At the rev-vdW-DF2 level, TaCp(CO) adsorbed on Al-terminated Al3Ta(110) shows a d(Ta_ads–Al_surf), shortest of 2.68 Å, a shortest adsorbate-surface Ta-Ta bond length of 3.28 Å, a d(C_ads–Al_surf), shortest of 2.12 Å, a d(C_ads–Ta_surf), shortest of 2.30 Å, a d(O_ads–Al_surf), shortest of 1.83 Å and a longest Ta-C bond length in the adsorbate of 2.41 Å.